Calculated properties

Q: What does DFT (r2SCAN) give for S in place of Si at the MoSi₂(110) (tetragonal) / TiN(111) (N-terminated) coincidence interface (interfacial solute density of one atom per 0.71 nm², 4:9 surface cells in coincidence at 0.1°, TiN side strained by 0.9% and 0.6%) (remark: not checked against measurements; an idealized interface, with no sites tried inside the TiN; the fracture surfaces are metastable)?
A: The free surface segregation energy, bulk MoSi₂ substitutional site → MoSi₂ fracture surface (negative when surface-bound) is -4.05 eV.

Task: estimate the DFT (r2SCAN) result for Mo substituting for Si at the tetragonal MoSi₂(110)/N-terminated WC-type TaN(0001) coincidence interface (4:9 surface-cell coincidence at 0.1° rotation, TaN strained by 2.8% and 2.5%, one antisite atom per 0.71 nm²) (remark: not checked against measurements; an idealized interface, with no sites tried inside the TaN; the host has moments that may be an artifact; the fracture surfaces are metastable).
Answer: free-surface segregation energy from a substitutional site in bulk MoSi2 (negative if bound) (antisite atom on the TaN fracture surface) -4.14 eV